Calculated properties

| formula | symmetry | case | theory | remark | result |
|---|---|---|---|---|---|
| K3RbNi2O4 | Amm2, orthorhombic | - | PBE | doubtful | mean electron effective mass 7.67 m_e |
| (100) Cd2SeTe surface | Pmn21, orthorhombic | 4.4-Å-thick slab | PBEsol | - | electron affinity 3.51 eV |